First-principles data

aluminium trichloride (#12), isolated sheet, 2 ML by PET-OMat-S+D3(BJ) (machine-learned potential) → cleavage energy 0.19 J m⁻²
GeBiSbTe4 (R3m), sheet, 2 layers by r²SCAN+rVV10 (remark: doubtful) → ionization potential 4.86 eV
Ni₂CoFe (#99) by MEAM (force field) (remark: without LO-TO splitting) → highest-frequency Γ mode without LO–TO splitting 304 cm^-1
AlGaO₃ (#161), (112̄0) facet, thickness t = 7.3 Å by HSE06@PBE → electron affinity χ 4.42 eV